crystal, symmetry, system, theory, strain normal to the (0001) plane [%]
Cd4SSeTe2, R3m, -0.5% biaxial strain in the (0001) plane, HSE06 hybrid DFT, 0.399
palmierite-type Nb2Ba3O8, -, -1.6% equibiaxial strain in (0001), r2SCAN meta-GGA, 1.106
InAlSb2, R3m, -0.75% biaxial strain in the (0001) plane, r2SCAN meta-GGA, 0.397
Ge3Si, P3m1, -1% equibiaxial strain in (0001), r2SCAN meta-GGA, 0.257
ZnHg2Cd2S5, R3m, -1.5% equibiaxial strain in (0001), HSE06 hybrid DFT, 1.214
InGaNAs, R3m, -1% biaxial strain in the (0001) plane, r2SCAN meta-GGA, 0.519
Ta4Nb3, P6/mmm, -3.6% biaxial strain in the (0001) plane, r2SCAN meta-GGA, 2.766
Ba3P2O2Se6, P-3m1, -1.5% equibiaxial strain in (0001), r2SCAN meta-GGA, 0.751
NiPt2CoSi2, R3m, +0.75% equibiaxial strain in (0001), r2SCAN meta-GGA, -1.123
W2Mo2S7Se, P3m1, +0.75% biaxial strain in the (0001) plane, r2SCAN+D3(BJ), -0.281
ZrSn2Se6, R-3, -2.4% equibiaxial strain in (0001), r2SCAN+D3(BJ), 1.682
GeSn6C, P3m1, +1.2% equibiaxial strain in (0001), r2SCAN meta-GGA, -0.576
Ga5InAs3Sb3, P3m1, +0.8% equibiaxial strain in (0001), r2SCAN meta-GGA, -0.403
Cd5SeTe4, R3m, -2% equibiaxial strain in (0001), HSE06 hybrid DFT, 1.596
Mo2TiSe6, P3m1, -1% equibiaxial strain in (0001), r2SCAN+D3(BJ), 0.556
AlGa3N4, P3m1, -1.2% equibiaxial strain in (0001), r2SCAN meta-GGA, 0.568
SrKCO3F, P-6m2, -3% equibiaxial strain in (0001), r2SCAN meta-GGA, 1.117
AlZnAsS, R3m, -1.2% equibiaxial strain in (0001), r2SCAN meta-GGA, 0.615
Al2GaN3, P3m1, +2% equibiaxial strain in (0001), r2SCAN meta-GGA, -0.729
Ga5InP5Sb, P3m1, +2.4% equibiaxial strain in (0001), r2SCAN meta-GGA, -0.863
ScIn2N3, P-3m1, -2.25% biaxial strain in the (0001) plane, r2SCAN meta-GGA, 1.194
Cu2Ni3La, P6/mmm, +1.2% equibiaxial strain in (0001), r2SCAN meta-GGA, -0.805
GaAlSeS, P3m1, -2% biaxial strain in the (0001) plane, r2SCAN+D3(BJ), 1.269
Zn4Mg3O7, R3m, +3% equibiaxial strain in (0001), r2SCAN meta-GGA, -2.167
SnHf2Se6, P-3m1, +0.5% equibiaxial strain in (0001), HSE06+D3, -0.204
Zr3HfSe6Te2, P3m1, -1.5% equibiaxial strain in (0001), r2SCAN+D3(BJ), 0.679
Cd2MgS3, P-3m1, -1.5% equibiaxial strain in (0001), r2SCAN meta-GGA, 1.163
In2NP, P3m1, +1.5% equibiaxial strain in (0001), r2SCAN meta-GGA, -1.209
Ag2ScNaCl6, R3, +1.5% equibiaxial strain in (0001), r2SCAN meta-GGA, -1.883
TaZrSeTe3, P3m1, +1% equibiaxial strain in (0001), r2SCAN+D3(BJ), -0.593
Zr3S4Te2, P-3m1, +1% equibiaxial strain in (0001), r2SCAN+rVV10, -0.566
Na2TiTeO6, R3, -1.6% biaxial strain in the (0001) plane, HSE06 hybrid DFT, 0.917